| Formula | Space group | Method | Volume per atom [Å³ per atom] |
|---|---|---|---|
| Ti$_2$SnO$_6$ | Pbcn | r²SCAN | 10.7 |